With r²SCAN, we obtain for an O atom (bonded to 4 Al at 1.83 to 2.09 Å; 4.0 Å from the defect's centre; 3.8 Å into the amorphous Al2O3 from the electrode's outer plane) at an O vacancy (3.8 Å into the amorphous Al2O3 from the electrode's outer plane) in a stack of metal-insulator-metal stack (amorphous Al$_2$O$_3$, W(110) electrodes, O excess of 6.2 atoms/nm²) (remark: one small model of the interface; the stack has a lower, rebuilt form; includes a wider rearrangement of the stack; a lower structure may be missing) a net atomic charge of O from Bader analysis of the ground state of -1.73 e and a number of screening electrons drawn onto the core-hole atom in states within roughly 1 eV of the Fermi energy of 0.01.